With DFT-LDA, we obtain for rhombohedral N<sub>8</sub>Si<sub>3</sub>Zr<sub>3</sub> (space group R3) a calculated largest energy gap near the Fermi level of 2.309 eV and a calculated occupied-unoccupied gap of 2.309 eV. Calculations on Na2LiN3O6 (space group Cm) with DFT-LDA yield a calculated largest energy gap near the Fermi level of 2.068 eV and a calculated occupied-unoccupied gap of 2.068 eV.